Calculated properties

VZn2Al (P4/mmm) was studied in DFT-r2SCAN, where its mean atomic volume equals 13.9 Å3/atom.